First-principles data

OsK2CsO4 (space group I-4m2) by DFT-HSE06 => calculated band gap Eg 1.78 eV
AlLa12Si5 (space group Immm) by DFT-r2SCAN => calculated band gap Eg 0.00 eV
IrLiRbCl6 (space group P312) by DFT-HSE06 => calculated band gap Eg 1.27 eV
C7H8O5 (space group C2/c) by r2SCAN+rVV10 => calculated band gap Eg 4.03 eV